Calculated properties

compound	space group	case	theory	remark	result
low-cristobalite SiO2 (101) facet terminated by single silanols at 4.9/nm²	-	O atom (in Cl3H2HfO3Si; bonded to Si and Hf) of the adsorbed product of the step Si-O-H* + HfCl4 → Si-O-HfCl3* + HCl (earlier: SiCl4 binds at O-H and loses Cl as HCl, then H2O replaces the grafted group's Cl with OH, releasing HCl (three times)), 0.61 nm⁻² coverage	r2SCAN+rVV10	the product may have lower forms	length of the O–Si bond 1.63 angstrom; length of the O–Hf bond 1.90 angstrom; z coordinate relative to the highest non-hydrogen atom of the slab without adsorbate 1.9 angstrom
initially clean GaAs(110) after adsorption of 4.4 Cl atoms per nm²	-	removal of one surface atom as GaCl3(g), 1.35 nm² slab cell	HSE06//r2SCAN+rVV10	not checked against measurements; a rebuilt layer, which a real surface needn't reach; an upper bound	ΔE_rem (minimum over sites found, any ligands supplied by the surface) 2.63 eV
Sn_Ga with added H near the a-Al2O3/a-InGa3Zn2O8 interface	-	0.7 Å into the a-InGa3Zn2O8 from interface 1	HSE06	one site in one model; includes a wider rearrangement of the stack; not checked against measurements	binding energy versus interstitial H 5.5 Å into amorphous InGa3Zn2O8, positive if bound, n-type limit with EF at the a-InGa3Zn2O8 CBM 0.26 eV
a-HfO2 with OH coverage of 6.7 nm⁻²	-	surface Hf atom (bonded to 6 O, and to S of the adsorbate; 3.3 Å below the adsorbate-free surface's top heavy atom) beside intact adsorbed PhSH, 0.84 nm⁻² coverage	r2SCAN+rVV10	one small patch, and a learned potential made the glass	shortest Hf–O bond 1.98 angstrom; maximum bond distance r_max(Hf–O) 2.26 angstrom; surface–adsorbate Hf–S bond length 3.03 angstrom
SrNi5P3	Cmcm, no. 63	after r2SCAN structural relaxation, unit cell with a < c < b	HSE06 + Boltzmann transport with a constant relaxation time	the same calculation in r2SCAN missed its lab check on Hall coefficients for a constant mean free path; a component's sign depends on the scattering that is assumed	normal Hall coefficient at 295 K (low field along a, negative for n-type conduction) 3.97 ×10⁻¹⁰ m³/C; ordinary low-field Hall coefficient RH for B ∥ b at 295 K (negative for electrons) 0.184 ×10⁻¹⁰ m³/C; initial slope dρ_H/dB of the ordinary Hall resistivity at 295 K for B ∥ c (negative if electron-like) 0.159 ×10⁻¹⁰ m³/C; ordinary ⟨RH⟩ (295 K, B → 0, orientation average) 1.44 ×10⁻¹⁰ m³/C
gas-phase ion-pair formation e⁻ + ZnEt2(NMe3) → ZnEt(NMe3)⁺ + C2H5⁻ + e⁻	-	-	PBE0-D3(BJ)//ωB97X-D3(BJ)	not checked against measurements	thermochemical threshold at 0 K 7.79 eV
Co at the coincidence interface of Cu(111) with cubic (3C) SiC(111) terminated by Si	-	substitutional on Cu (1.0 Å from the interface plane, one solute per 0.72 nm²), 13:9 commensurate cells, misorientation 13.9°, SiC strains -1.4% and -1.4%	r²SCAN	not checked against measurements; an idealized interface, with no sites tried inside the SiC	solute segregation energy, referenced to a substitutional site in bulk Cu (negative values favour segregation) -0.26 eV
two-atom system of uncharged C and Mo in free space	-	pair energy minus the sum of the isolated-atom energies, lowest state found	scalar-relativistic MP2	not checked against measurements	interaction energy ΔE_int at 0.125 Å 11573.0 eV; interaction energy ΔE_int at 0.15 Å 8360.5 eV; interaction energy ΔE_int at 0.2 Å 4907.6 eV; interaction energy ΔE_int at 0.25 Å 3166.9 eV; interaction energy ΔE_int at 0.3 Å 2097.5 eV; interaction energy ΔE_int at 0.35 Å 1428.5 eV
single gas-phase pair of neutral P atoms	-	collision: head-on, energy: CM frame, electronic state: lowest found	scalar-relativistic PBE0	not checked against measurements	distance of closest approach r0 at E = 1 eV 1.484 angstrom; distance of closest approach r0 at E = 3 eV 1.439 angstrom; distance of closest approach r0 at E = 10 eV 1.330 angstrom; distance of closest approach r0 at E = 30 eV 1.157 angstrom; distance of closest approach r0 at E = 100 eV 0.878 angstrom; distance of closest approach r0 at E = 300 eV 0.626 angstrom
gas-phase ion-pair formation e⁻ + iPr → CH3CH⁺ (rearranged) + CH3⁻ + e⁻	-	parent molecule: isopropyl radical	ωB97M-V//ωB97X-D3(BJ)	not checked against measurements	thermochemical threshold at 0 K 11.35 eV
amorphous InGaZnO4	-	O atom (neighbours Ga at 1.82 Å (which has 4 O), Zn at 1.91 Å (4 O), In at 2.27 Å (6 O); 1.47 Å from the defect) at an O vacancy (charge +2; the missing O was bonded to 1 In and 2 Ga; nearest metals Ga at 1.9 Å, Ga at 2.2 Å, In at 2.3 Å, Zn at 2.8 Å and Zn at 2.9 Å)	r2SCAN with a full core hole	such values missed their lab check; a learned potential made the glass	O K-edge XANES onset shift (same atom, with defect minus without) 0.05 eV; centre-of-gravity shift of the O K-edge absorption spectrum with respect to the same atom in the defect-free cell -0.23 eV
Cu	Fm-3m, no. 225	Nb_Cu at the 1/2⟨110⟩ edge dislocation, slip vector 1/2⟨110⟩ on (111), line sense along ⟨112⟩, one defect per 8.7 Å of dislocation length	r2SCAN on PBEsol geometries	this method missed its lab check	binding energy to the dislocation (positive = attractive) 0.35 eV
gas-phase reaction [AlCl2(NEtMe)]2 → 2 AlCl2(NEtMe)	-	-	ωB97M(2)//PBE0-D3(BJ)	not checked against measurements	298 K dissociation enthalpy 279.6 kJ/mol
4H-SiC	P6_3mc, no. 186	As–H defect pair (As(Si)–H(i)), 4H polytype, charge +1, spin 1/2, on the quasi-cubic site of Si, about Cs symmetry, nucleus: C with 1 H at 1.13 Å and 3 Si at 1.87 to 1.88 Å, 2.38 Å from the atom with the most spin	r2SCAN on HSE06 geometries	this charge is never the stable one	Voronoi spin population of the atom 0.064 electrons
gas-phase oxygen atom transfer (OAT) reaction of MoOCl4 with CO forming MoCl4 and CO2	-	-	ωB97M-V//ωB97X-D3(BJ)	this method missed its lab check on transition metals' reaction enthalpies	enthalpy of reaction at 298 K -113.5 kJ/mol; Gibbs free energy change for the reaction at 100 °C and 1 bar -116.5 kJ/mol; Gibbs free energy change for the reaction at 200 °C and 1 bar -116.5 kJ/mol; Gibbs free energy change for the reaction at 300 °C and 1 bar -116.4 kJ/mol; Gibbs free energy change for the reaction at 400 °C and 1 bar -116.1 kJ/mol
monoclinic ZrO2	P21/c	Cu on Zr's site, charge +1, spin 1, about C1 symmetry, nucleus: Zr with 7 O at 2.07 to 2.19 Å, 4.46 Å from the atom with the most spin	r2SCAN on HSE06 geometries	hardly checked against measurements for such a metal; a lower, rearranged state exists; the isotropic part lacks core polarization; in a test radical the isotropic part was over 25% off the all-electron value	⁹¹Zr anisotropic hyperfine coupling constant b (A∥ = a + 2b) -0.24 MHz
(110) surface of CuCl	-	reaction Cu* + Cl* + CH3COOH(g) → Cu(CH3COO)* + HCl(g) at a top Cu atom (originally bonded to 3 Cl), 1.60 nm² slab cell	RPBE//r2SCAN+rVV10	not checked against measurements; the whole slab distorted, so it may not be the real surface	reaction energy of the ligand's uptake 0.91 eV
CaCu5-type LaCu5	P6/mmm, no. 191	-	PBEsol	not checked against measurements	AFS (sum of spin-up and spin-down) 30.0 Å⁻²; average Fermi velocity 5.16 ×10⁵ m/s; Fermi-level DOS per atom 0.628 states/(eV atom)
rutile-type TiO2	-	film orientation: (111), imposed fraction of misfit to MoO2: 50%, space group: C2/c, axes: ideal rutile with a ≤ b	LDA	the same calculation in PBEsol on the r2SCAN+rVV10 structure missed its lab check	ion-clamped dielectric constant in the a direction 6.95; high-frequency dielectric constant along b 6.95; high-frequency relative permittivity parallel to the c axis 8.64
Mo3Si	Pm-3n, no. 223	O in an interstitial position (O(i)), ground-state configuration, O adjacent to 1 Si and 3 Mo, for H2O reacting to give dissolved O and free H2	r²SCAN	not checked against measurements	E_sol (no ZPE) 3.07 eV; ZPE-corrected solution energy 2.88 eV
BF3/fluorinated α-Al2O3(0001) (15.3 bridging F nm⁻²)	-	molecular adsorption, coverage 0.73 nm⁻²	r2SCAN+rVV10	-	closest-contact distance between adsorbate B and surface F atoms not bonded to each other 3.04 angstrom; largest change in d(B–F) from the free to the adsorbed molecule 0.002 angstrom
HfSiO4	I4_1/amd, no. 141	Y atom occupying a Hf lattice site (Y(Hf)), defect charge of -1	r²SCAN	such values missed their lab check; the frozen core may make Si's shifts 10 to 20% too large	initial-state Si 2p core-level binding-energy shift relative to the perfect crystal, averaged over 2 atoms 3.0 Å from the defect center -0.48 eV; initial-state shift in Si 2p core-electron binding energy (ΔCEBE) from its perfect-crystal value, for a single atom 3.7 Å from the defect center -0.44 eV
a-GeO2	-	reaction Ge-O + HF → Ge-F + H-O of one molecule with one Ge-O bond, for one 1.76 Å Ge–O bond chosen for its low-energy transition state, attacked Ge coordinated by 4 O, leaving O by 2 Ge, Ge–O–Ge angle 110°	r2SCAN+rVV10	this method missed its lab check on reaction energies; a learned potential made the glass; the attacked bond doesn't fully break	reaction Gibbs energy at 25 °C and 1 bar partial pressure of each gas -0.17 eV; reaction Gibbs energy at 400 °C and 1 bar partial pressure of each gas 0.39 eV; reaction Gibbs energy at 900 °C and 1 bar partial pressure of each gas 1.10 eV
amorphous Si3N4 with 4.3×10¹⁴ cm⁻² NH2 and 4.3×10¹⁴ cm⁻² NH	-	tricarbonyl(trimethylenemethane)ruthenium adsorbed on a full inhibitor layer of dichlorodimethylsilane (bound by SiMe2Cl2 + H* → SiC2H6Cl* + HCl; 2.6 per nm²), in-plane cell area 1.16 nm²	transition-state theory on optB88-vdW//r2SCAN+rVV10	not checked against measurements; one patch of a glass that a learned potential made; the slab has a lower form; with estimated vibrations	lg(k_des/s⁻¹), molecular desorption, T = 150 °C 10.2; lg(k_des/s⁻¹), molecular desorption, T = 250 °C 11.6; lg(k_des/s⁻¹), molecular desorption, T = 350 °C 12.6